diamond (C), substitutional Cr (Cr_C), charge state +1, 1 unpaired electron, free-carrier scattering neglected by r2SCAN + T-matrix and Boltzmann transport (remark: this method missed its lab check on dopants that give free carriers; leaves out scattering by the defect's spin or reorientation; rough, as its electronic state depends on the k-points; sensitive to a small gap between the defect's levels) -> defect density required to reduce the lattice thermal conductivity by 10% at 300 K 1e+18 cm^-3, defect density required to reduce the lattice thermal conductivity by 50% at 300 K 1.6e+19 cm^-3
zinc blende BAs, substitutional Cl on the As site (Cl_As), +2 charge state, excluding phonon scattering by free carriers by HSE06 (partly with r2SCAN force constants) + T-matrix and Boltzmann transport (remark: the same calculation in r2SCAN missed its lab check on dopants that give free carriers; from a small supercell, whose images affect the defect strongly; rough, as an atom is too loosely held to be harmonic) -> defect density required to reduce the lattice thermal conductivity by 10% at 300 K 4e+17 cm^-3, defect density required to reduce the lattice thermal conductivity by 50% at 300 K 3.9e+18 cm^-3
4H-SiC, substitutional Fe on the Si site (Fe_Si), 4H polytype, hexagonal silicon site, q = +2, 2 unpaired spins, without phonon-carrier scattering, orientation-averaged by PBEsol (partly with r2SCAN force constants) + T-matrix and Boltzmann transport (remark: the same calculation in r2SCAN missed its lab check on dopants that give free carriers; the defect's scattering is probably a little low; leaves out scattering by the defect's spin or reorientation; from a small supercell, whose images affect the defect strongly; sensitive to a small gap between the defect's levels) -> defect density required to reduce the lattice thermal conductivity by 10% at 300 K 6.6e+18 cm^-3, defect density required to reduce the lattice thermal conductivity by 50% at 300 K 1.1e+20 cm^-3
zinc blende GaSb (F4̄3m), substitutional H on the Sb site (H_Sb), uncharged defect, hydrogen relaxed away from the ideal site, effectively an interstitial with an adjacent vacancy by r2SCAN + T-matrix and Boltzmann transport (remark: this method missed its lab check; rough, as an atom is too loosely held to be harmonic) -> defect density required to reduce the lattice thermal conductivity by 10% at 300 K 1e+18 cm^-3, defect density required to reduce the lattice thermal conductivity by 50% at 300 K 1.8e+19 cm^-3